Calculated properties

Cu4ZnCdPb2Te8 [Amm2] by r²SCAN -> density of states within about 0.4 eV of the Fermi level 0.333 states/eV per atom
TaWS4 [Pmmn] by rVV10 -> density of states within about 0.4 eV of the Fermi level 0.468 states/eV per atom
CaPd4In2Sn [R-3m] by r²SCAN -> density of states within about 0.4 eV of the Fermi level 0.324 states/eV per atom
Cu2HgSnS2Te2 [C2], Mg-for-Cu substitution (MgCu), 1-in-8 replacement by r2SCAN+SOC -> density of states within about 0.4 eV of the Fermi level 0.213 states/eV per atom
RuB2 [Pmmn], Sb-for-Ru substitution (SbRu), 1-in-8 replacement by GGA-PBEsol -> density of states within about 0.4 eV of the Fermi level 0.327 states/eV per atom
Au2Ga2Sb [P63/mmc] by HISS -> density of states within about 0.4 eV of the Fermi level 0.305 states/eV per atom
HfTi4NbN6 [P3m1], neutral vacant N site (VN) (site 5 of 6), 48-atom supercell by vdW-DF3-opt2 -> density of states within about 0.4 eV of the Fermi level 0.419 states/eV per atom
La2Ir2ZnPd [C2/m] by vdW-DF -> density of states within about 0.4 eV of the Fermi level 0.551 states/eV per atom
La2Ag3GaAl4 [P-4m2], Pb-for-Ga substitution (PbGa), 1-in-4 replacement by r²SCAN -> density of states within about 0.4 eV of the Fermi level 0.418 states/eV per atom
TiTaCo2Al4 [Pmm2] by r²SCAN -> density of states within about 0.4 eV of the Fermi level 0.465 states/eV per atom
Ti12AgIn3 [P4/mmm], Cd-for-In substitution (CdIn) (site 2 of 2), 1-in-6 replacement by r²SCAN -> density of states within about 0.4 eV of the Fermi level 1.255 states/eV per atom
Sc3Zn4SnSi [P-6] by LDA -> density of states within about 0.4 eV of the Fermi level 0.422 states/eV per atom